Simulation summary

Q: What does HSE03 give for Pt3Ni (R-3m)?
A: The magnetic moment is 0.49 μB per atom.

Task: estimate the r²SCAN+D3(BJ)-ATM result for Ca substituting for Ba in BaZn5 (Cmcm) (1 in every 4 substituted).
Answer: average DOS within approximately ±0.4 eV of the Fermi level 0.364 states/eV per atom

Q: What does PBEsol+SOC give for Cu substituting for Ni in CaNi2O5 (Cmcm) (25% Cu) (remark: not the ground state)?
A: The average DOS within approximately ±0.4 eV of the Fermi level is 0.505 states/eV per atom, the highest spin moment of any atom is 0.902 Bohr magnetons and the maximum magnitude of the site-projected orbital moment is 0.080 Bohr magnetons.

Task: estimate the DFT (PBEsol) result for Au substituting for Pd in VPd12 (Im-3) (1 in every 24 substituted).
Answer: ΔE_sub -0.10 eV

Task: estimate the WC result for a neutral Li interstitial in CsFeCl4 (Pnma) (24-atom cell).
Answer: total magnetization of the cell 19 Bohr magnetons and highest spin moment of any atom 3.649 Bohr magnetons

Task: estimate the DFT (r2SCAN) result for a neutral Fe-on-Ga antisite defect in FeCo2Ga4 (I4/mmm) (calculated in a cell of 28 atoms) (remark: doubtful).
Answer: mean outward relaxation of the nearest neighbours around the defect 0.015 Å and maximum displacement of a host atom from its unrelaxed position 0.076 Å

Task: estimate the DFT (r2SCAN) result for Y5Ir2 (C2/c).
Answer: cell volume per atom 26.4 Å3/atom

Q: What does DFT (r2SCAN) give for the (100) surface of RaAgPoF (P4/nmm) (thickness t = 7.0 Å)?
A: The ionisation energy is 3.21 eV.

Q: What does BEEF-vdW give for Br substituting for Te in Sc5SbTe4 (I4/m) (1 in 12) (remark: doubtful: it includes the strain energy of another functional's geometry)?
A: The ΔE_sub is 0.32 eV.

Q: What does r²SCAN+SOC give for a neutral Zn-site vacancy (next to 2 Pd and 10 Zn) in PdZn5 (P-62m) (calculated in a cell of 36 atoms)?
A: The average DOS within approximately ±0.4 eV of the Fermi level is 0.263 states/eV per atom.

Task: estimate the DFT (PBEsol) result for Si substituting for In (next to 8 In and 4 Sn) in In3Sn4 (I4/mmm) (1 in every 15 substituted).
Answer: cell length a 3.558 Å, c 28.56 Å, mean distance between the dopant and its 12 nearest neighbours 3.245 Å and volume change per atom -1.044 %

Task: estimate the DFT (r2SCAN) result for the (100) surface of SrAg2Bi2 (P4/nmm) (thickness t = 4.7 Å).
Answer: mean distance to the closest neighbouring atom 2.906 Å, geometric slab thickness excluding atomic radii 3.321 Å and shortest interatomic distance d_min 2.819 Å